Computed values

* GeSi₅ [Pm, No. 6], Al substitutional on Ge, substitution level 1/8: PET-OMat-S (machine-learned potential) energy of substitution 0.48 eV